Calculated properties

Calculations on a vacant O site with 2 N occupying 2 adjacent O sites, near the amorphous Al2O3/amorphous SiO2 interface (1.2 Å into the amorphous Al2O3 from interface 1) with TASK (remark: one site in one model; one charge is only metastable; the glass itself may hold the carrier; the same calculation in HSE06 missed its lab check) yield a thermodynamic transition level ε(+3/+2) relative to the valence band maximum of amorphous Al2O3 of -0.87 eV.